Computed values

[MACE-MPA-0 (machine-learned potential)] monoclinic barium strontium calcium telluride (Ba2SrCaTe4) in P2/m: E_f = -1.75 eV/atom
[HSE06 hybrid DFT] TiNb2Mo3 in Amm2, (010) surface, 6.8 Å film: WF = 4.74 eV
[r2SCAN meta-GGA] cubic intermetallic Ti5Rh3 in Im-3m: N(E) within ~0.4 eV of E_F = 1.041 states/eV per atom
[r2SCAN+SOC] cubic intermetallic MgCu2In in Fm-3m, (110) surface plane, 8.9 Å film (remark: doubtful): WF = 4.11 eV
[MACE-MPA-0 (machine-learned potential)] rhombohedral barium lead niobium oxide (Ba2PbNb2O8) in R-3m: E_f = -2.66 eV/atom
[DFT-LDA] rhombohedral intermetallic AgRu in R-3m, (11-20) surface plane, 6.8 Å film: N(E) within ~0.2 eV of E_F = 1.246 states/eV per atom
[DFT (PBEsol)] ZnPS3, Zn-site Ag in a sheet, 1 in 6: lattice parameter a = 5.910 Å, lattice parameter b = 6.007 Å, z_max − z_min of the atomic positions = 4.164 Å, average nearest-neighbor distance at the 4-coordinate dopant site = 2.562 Å, change in the in-plane area per atom = -0.312 %
[r2SCAN meta-GGA] TaWS2Se2, atomically thin sheet: lattice parameter a = 3.335 Å, lattice parameter b = 5.788 Å, z_max − z_min of the atomic positions = 3.220 Å
[r2SCAN meta-GGA] orthorhombic In3Al2As3Sb2 in Imm2: volume per atom = 28.7 Å3/atom
[DFT (PBEsol)] Li2Sn2Se3 in P-1, Pd substituting for Li, 1 in 10: ΔE_sub = 2.13 eV
[r2SCAN meta-GGA] Ti2MoCo in P4/mmm: N(E) within ~0.4 eV of E_F = 0.817 states/eV per atom, degree of spin polarisation around E_F = 1.80 %, highest spin magnetic moment among all atomic sites = 1.046 μB
[HSEsol] hexagonal close-packed ruthenium, (10-11) surface plane, 10.2 Å film: WF = 5.10 eV; vs lab value: Ru (hexagonal close packed, P63/mmc): work function 4.71 eV
[MGGAC] cubic intermetallic MoFe2Al in Fm-3m (remark: not the ground state; doubtful): total magnetic moment per atom = 0.78 μB/atom
[revTPSS] CaNi2Ga in P63/mmc, neutral Ni-on-Ga antisite, 32-atom cell: N(E) within ~0.4 eV of E_F = 0.674 states/eV per atom
[r2SCAN+SOC] monoclinic Zr3GeSi in C2/m, neutral Zr vacancy (next to 2 Ge and 2 Si), 30-atom cell: N(E) within ~0.4 eV of E_F = 0.649 states/eV per atom
[r2SCAN+SOC] tetragonal intermetallic TiIn3 in I4/mmm, neutral interstitial C, 36-atom cell, Ti-rich (remark: doubtful: it includes the strain energy of another functional's geometry): ΔE_f = 1.13 eV
[HLE17] Ta2Ru5As in Pbam, Nb substituting for Ta, 1 in 8: N(E) within ~0.4 eV of E_F = 0.532 states/eV per atom
[HSE06 hybrid DFT] triclinic cesium selenide (CsSe3) in P-1: E_f = -0.60 eV/atom
[DFT-LDA] monoclinic Bi2Sb2SeTe5 in C2/m, Bi-site Sn, 1 in 6: computed HOMO-LUMO energy gap ΔE_HL = 0.000 eV
[PET-OMat-S (machine-learned potential)] hexagonal intermetallic Pd3Au3Ag in P63/m, neutral Ag-on-Pd antisite, 28-atom cell, from the pure elements: ΔE_f = -0.08 eV
[DFT (PBEsol)] cubic Sr8N4O in F-43m: wavenumber of the lowest-lying optical phonon at the Brillouin zone centre (negative if imaginary) = 81.80 cm⁻¹
[TM] cubic intermetallic HfNb3Rh12 in Im-3m (remark: doubtful: it includes the strain energy of another functional's geometry): E_f = -0.60 eV/atom
[HSE06 hybrid DFT] intermetallic MgLa3Al, thin film exposing the (001) face, about 11 Å thick ({110} on the underlying tetragonal axes), with Lu for the outermost La: N(E) within ~0.2 eV of E_F = 0.722 states/eV per atom
[WC] cubic intermetallic MgInBi in F-43m, (110) surface plane, 12.4 Å film (remark: doubtful: it includes the strain energy of another functional's geometry): surface energy σ = 0.55 J/m2
[HSE06 hybrid DFT] monoclinic barium copper silicide (Ba3Cu2Si4) in C2/m, neutral Si vacancy (next to 2 Cu and 1 Si), 27-atom cell, from the pure elements (remark: doubtful: it includes the strain energy of another functional's geometry): ΔE_f = 1.35 eV
[r2SCAN+SOC] trigonal titanium tantalum tungsten nitride (Ti2TaW2N5) in P3m1, neutral W vacancy (site 2 of 2), 40-atom cell, from the pure elements (remark: doubtful: it includes the strain energy of another functional's geometry): ΔE_f = -0.09 eV
[rev-vdW-DF2] orthorhombic intermetallic Ta2Pd in Fmmm, neutral Ta-on-Pd antisite, 27-atom cell: N(E) within ~0.4 eV of E_F = 0.834 states/eV per atom
[HSE06 hybrid DFT] Hf5Zn in Cmmm, (010) surface, 19.4 Å film (remark: doubtful: it includes the strain energy of another functional's geometry): surface energy σ = 2.05 J/m2
[r2SCAN meta-GGA] cubic intermetallic Sc2RhZn in Fm-3m, (110) surface plane, 6.9 Å film: mean NN distance = 2.746 Å, film thickness (nucleus to nucleus) = 4.676 Å, smallest interatomic separation = 2.596 Å
[r2SCAN meta-GGA] tetragonal intermetallic NbNi14Zn in P4/mmm, Ni-site Co (site 4 of 5), 1 in 28: lattice parameter a = 5.013 Å, unit-cell parameter c = 7.050 Å, average nearest-neighbor distance at the 12-coordinate dopant site = 2.531 Å, change in cell volume per atom = 0.240 %
[DFT-LDA] tetragonal intermetallic RuNiCuAl2 in I4mm, (100) surface plane, 8.9 Å film: WF = 4.36 eV
[HSE06 hybrid DFT] Ac2MnO2Se2 in P-1: computed maximum bandgap in the neighbourhood of the Fermi energy = 2.990 eV, computed HOMO-LUMO energy gap ΔE_HL = 2.990 eV, highest spin magnetic moment among all atomic sites = 4.240 μB